Calculations on the reaction O-H* + MoO2Cl2 → O-MoO2Cl* + HCl at a full inhibitor layer of trimethoxy(propyl)silane (bound by Si(nPr)(OMe)3 + H* → SiC5H13O2* + CH4O; 2.8 per nm²), less one molecule per cell, on OH-terminated amorphous SiO2 (4.1 OH nm⁻²) (supercell area of 1.45 nm²) with HSE06-D3(BJ)//r²SCAN+rVV10 (remark: not checked against measurements; one patch of a glass that a learned potential made; the slab has a lower form) yield an apparent barrier (transition state vs. separated reactants) of 0.01 eV, an energy barrier with respect to the adsorbed state of 0.90 eV, a reaction energy with the products still adsorbed, referenced to the separated reactants of -0.72 eV and a reaction energy including product desorption, relative to the separated reactants of -0.33 eV. Calculations on the reaction [C4H9O]* + Ru(tmm)(CO)3 → [C4H9O]Ru(tmm)(CO)2* + CO (Ru(tmm)(CO)3 = tricarbonyl(trimethylenemethane)ruthenium) at a full inhibitor layer of butanal (bound by butanal + H* → C4H9O*; 3.0 per nm²) on hydroxylated m-ZrO2(-111) with 4.5 × 10¹⁴ bridging OH/cm² (supercell area of 1.33 nm²) with optB88-vdW//r²SCAN+rVV10 (remark: not checked against measurements; an unconfirmed saddle) yield an apparent barrier (transition state vs. separated reactants) of 1.31 eV and an energy barrier with respect to the adsorbed state of 2.07 eV. With optB88-vdW//r²SCAN+rVV10, we obtain for the reaction Ru(tmm)(CO)3 → C7H5O3Ru* + H* (by C-H scission; Ru(tmm)(CO)3 = tricarbonyl(trimethylenemethane)ruthenium) at a full inhibitor layer of 3-hexyne (bound by hexyne → C6H9* + ½ H2; 3.2 per nm²), less one molecule per cell, on clean Ru(0001) surface (supercell area of 1.57 nm²) (remark: not checked against measurements) an apparent barrier (transition state vs. separated reactants) of 0.87 eV, an energy barrier with respect to the adsorbed state of 1.48 eV, a TS energy on the inhibited surface relative to that on the uninhibited surface, each at its best site of 3.60 eV and a reaction energy with the products still adsorbed, referenced to the separated reactants of 0.34 eV. With optB88-vdW//r²SCAN+rVV10, we obtain for the reaction [C2H5O]* + Hf(MeCp)2Me(OMe) → Me* + [C2H5O]Hf(MeCp)2(OMe) (Hf(MeCp)2Me(OMe) = methoxo(methyl)bis(methylcyclopentadienyl)hafnium) at a full inhibitor layer of ethanol (bound by EtOH → C2H5O* + ½ H2; 6.7 per nm²), less one molecule per cell, on clean W(110) surface (supercell area of 1.48 nm²) (remark: not checked against measurements; a higher saddle may lie on the way; an inhibitor lifts off the surface, over an unknown barrier; includes a rearrangement of the surface; the reference layer relaxed to a lower form; the top may be a constrained point on the way into the layer) an apparent barrier (transition state vs. separated reactants) of 1.85 eV. Calculations on the reaction O-H* + MoO2Cl2 → O-MoO2Cl* + HCl at a full inhibitor layer of benzotriazole (bound by benzotriazole + OH* → C6H4N3* + H2O; 3.6 per nm²) on OH-terminated amorphous Al2O3 (7.2 OH nm⁻²) (supercell area of 1.11 nm²) with optB88-vdW//r²SCAN+rVV10 (remark: not checked against measurements; one patch of a glass that a learned potential made; the slab has a lower form) yield an apparent barrier (transition state vs. separated reactants) of 0.91 eV, an energy barrier with respect to the adsorbed state of 1.51 eV, a reaction energy with the products still adsorbed, referenced to the separated reactants of 0.38 eV and a reaction energy including product desorption, relative to the separated reactants of 0.93 eV. With HSE06-D3(BJ)//r²SCAN+rVV10, we obtain for the etch step Cl(g) → Cl (on the site's own Si), with the surface's Si-Si and Si-Si (the named bond) parted (the first reaction of Cl• near the Si-Si back bond of (*Si)2SiCl2; once the site has reacted with 1 Cl2) on Si(111), with one Cl on each top Si atom (1.15 nm² cell) (remark: this method missed its lab check on barriers; an adsorbed atom starts beneath the surface; another bond may react more easily; includes the strain of a crowded layer; semilocal DFT tends to lower or remove radicals' barriers; without the halogen atom's spin-orbit coupling) an energy of the transition state relative to the isolated reactants of 0.15 eV. Calculations on the reaction Ru(tmm)(CO)3 → Ru(tmm)(CO)2* + CO (Ru(tmm)(CO)3 = tricarbonyl(trimethylenemethane)ruthenium) at a full inhibitor layer of aniline (bound by aniline + OH* → C6H6N* + H2O; 4.2 per nm²) on OH-terminated amorphous HfO2 (6.7 OH nm⁻²) (supercell area of 1.19 nm²) with rev-vdW-DF2//r²SCAN+rVV10 (remark: not checked against measurements; a surface atom is drawn up, over an unknown barrier; from a constrained structure, not a true saddle; one patch of a glass that a learned potential made) yield an apparent barrier (transition state vs. separated reactants) of 3.12 eV, an energy barrier with respect to the adsorbed state of 3.55 eV and a TS energy on the inhibited surface relative to that on the uninhibited surface, each at its best site of 2.23 eV. Calculations on the reaction Si-C + HF → Si-F + H-C of one molecule with one Si-C bond in hydrogenated amorphous SiCN with 39 atomic percent hydrogen (simulated as Si36N22C28H54) (mean value for 3 representative bonds) with rev-vdW-DF2 on r²SCAN+rVV10 geometries (remark: barely checked against measurements; the glass is a bond-switching model; probably about 0.2 eV too low, to judge by coupled cluster on molecules) yield an E(TS) − E(free molecule) − E(empty glass) of 1.66 eV and a reaction barrier measured from the molecule's most stable state beside the bond of 2.12 eV. Calculations on the reaction [C5HF6O2]* + RuO4 → [C5HF6O2]O2RuO2* at a full inhibitor layer of hexafluoroacetylacetone (enol) (bound by Hhfac + NH2* → C5HO2F6* + NH3; 1.7 per nm²), less one molecule per cell, on amorphous Si3N4 with surface densities of 4.3 NH2 and 4.3 NH per nm² (supercell area of 1.16 nm²) with HSE06-D3(BJ)//r²SCAN+rVV10 (remark: not checked against measurements; its edge-sharing tetrahedra may be unusually reactive; one patch of a glass that a learned potential made; the slab has a lower form) yield an apparent barrier (transition state vs. separated reactants) of 0.03 eV, an energy barrier with respect to the adsorbed state of 0.68 eV and a reaction energy with the products still adsorbed, referenced to the separated reactants of -2.07 eV. Calculations on the reaction O-H* + MoCl5 → O-MoCl4* + HCl at a full inhibitor layer of ethanol (bound by EtOH + OH* → C2H5O* + H2O; 4.1 per nm²), less one molecule per cell, on OH-terminated amorphous TiO2 (4.1 OH nm⁻²) (supercell area of 1.46 nm²) with HSE06-D3(BJ)//r²SCAN+rVV10 (remark: not checked against measurements; from a constrained structure, not a true saddle; one patch of a glass that a learned potential made; the products lie above the transition state) yield an apparent barrier (transition state vs. separated reactants) of -0.53 eV and a TS energy on the inhibited surface relative to that on the uninhibited surface, each at its best site of 0.59 eV. Calculations on the reaction [CHO2]* + Ru(tmm)(CO)3 → [CHO2]Ru(tmm)(CO)2* + CO (Ru(tmm)(CO)3 = tricarbonyl(trimethylenemethane)ruthenium) at a full inhibitor layer of HCOOH (bound by HCOOH → CHO2* + ½ H2; 5.6 per nm²) on TiN(100) (clean surface) (supercell area of 1.78 nm²) with r²SCAN+rVV10 (remark: not checked against measurements; from a constrained structure, not a true saddle) yield an apparent barrier (transition state vs. separated reactants) of 1.83 eV and an energy barrier with respect to the adsorbed state of 2.40 eV. Calculations on the reaction Si-O + H2S → Si-SH + H-O of one molecule with one Si-O bond in organosilicate glass (SiCOH) with two methyl groups to three Si (modelled as Si27C18O45H54) (lowest found in a search over such bonds) with r²SCAN on r²SCAN+rVV10 geometries (remark: barely checked against measurements; the glass is a bond-switching model; probably about 0.2 eV too low, to judge by coupled cluster on molecules) yield an E(TS) − E(free molecule) − E(empty glass) of 1.66 eV.